DFT results

silicon carbodiimide nitride (space group #41), F dopant on a N site, at the 8b Wyckoff position with 1 C nearest neighbours, average distance 1.21 Å
functional: DD-RSH-CAM
distance from the F atom to its nearest neighbour, C (charge +2): 1.21 Å
displacement of the F atom from the lattice site (charge +2): 0.95 Å
distance from the F atom to its nearest neighbour, Si (charge 0): 1.55 Å
displacement of the F atom from the lattice site (charge 0): 0.35 Å

carbon (space group #227), substitutional F
functional: DD-RSH-CAM
distance from the F atom to its nearest neighbour, C (charge +1): 1.36 Å
displacement of the F atom from the lattice site (charge +1): 0.39 Å
distance from the F atom to its nearest neighbour, C (charge 0): 1.32 Å
displacement of the F atom from the lattice site (charge 0): 0.44 Å
distance from the F atom to its nearest neighbour, C (charge -1): 1.30 Å
displacement of the F atom from the lattice site (charge -1): 0.49 Å